1. monoclinic ZrO2 in P21/c, monoclinic, pair made of fluorine replacing oxygen and an interstitial hydrogen atom, charge +1, spin 1/2, on the O site with 3 Zr at a mean 2.09 Å, about C1 symmetry, nucleus: Zr with 7 O at 2.07 to 2.31 Å, 3.31 Å from the atom with the most spin: DD-PBE0 on HSE06 geometries (remark: hardly checked against measurements for such a metal; this charge is never the stable one; the orbital term is left out, and may be large; the isotropic part lacks core polarization) b(⁹¹Zr) (axial hf coupling, A∥ = a + 2b) -1.71 MHz
2. ZrHfO4 in Pc, monoclinic, pair made of a missing oxygen atom and an interstitial hydrogen atom, polar orthorhombic phase, Hf and Zr in alternate (001) planes, charge -2, spin 1/2, on the O site with 1 Hf and 2 Zr at a mean 2.11 Å, about C1 symmetry, nucleus: Zr with 1 H at 2.10 Å and 6 O at 2.10 to 2.75 Å, 3.17 Å from the atom with the most spin: r2SCAN on HSE06 geometries (remark: hardly checked against measurements for such a metal; the orbital term is left out, and may be large; the isotropic part lacks core polarization; in a test radical the isotropic part was over 25% off the all-electron value) b(⁹¹Zr) (axial hf coupling, A∥ = a + 2b) -8.64 MHz